First-principles data

[PBEsol] SrIrZnO5 (C2/c), neutral Sr-on-Zn antisite, 32-atom cell, from the pure elements (remark: doubtful: the cells may be in different spin or electronic states, so their differences needn't come from the stated change): formation energy = -1.16 eV